TmFeO3 (thulium orthoferrite) in #62
functional: r2SCAN+U
remark: 4f moments left out
maximum local moment m_max: 3.93 μB
magnetisation μ0M: 0.00 T
energy of the lowest non-ferromagnetic order relative to the ferromagnetic state: -202 meV per magnetic atom
experiment: saturation magnetisation = 0.014 T (orthoferrite, weak net moment)

V2RuB2 in Cmmm
functional: r²SCAN
modulus of rigidity (G): 211 GPa
modulus of elasticity in tension: 511 GPa

LiBC in P63/mmc
functional: HSE
volume: 7.5 Å^3/atom

Y2(SeO3)2(SeO4) in #15, (53-2) surface plane
functional: r²SCAN
remark: perhaps lowered by a distortion
E_surf: 0.42 J/m2